At the DFT (PBEsol) level, an isolated Ni adatom on Rh(111) shows a distance to the nearest Rh atom (at the easiest hop's saddle) of 2.31 Å, a height above the clean surface's outermost atom (at the easiest hop's saddle) of 1.81 Å, a Bader charge (at the easiest hop's saddle) of 0.17 e and a magnitude of its Hirshfeld spin moment (at the easiest hop's saddle) of 0.37 μB.